Computed values

formula & system & method & ΔE for cation relaxation from the neutral equilibrium structure [eV] \\
\hline
gaseous Sb(SiMe3)3 & name: tris(trimethylsilyl)antimony & ωB97M-V//ωB97X-D3(BJ) & -0.78 \\
gaseous Pt(acac)2 & name: bis(acetylacetonato)platinum & ωB97M-V//ωB97X-D3(BJ) & -0.16 \\
gaseous SiH(NEt2) & name: (diethylamido)hydridosilicon & ωB97M-V//ωB97X-D3(BJ) & -0.46 \\
gaseous ZnHPh & name: hydrido(phenyl)zinc & ωB97M-V//ωB97X-D3(BJ) & -0.20 \\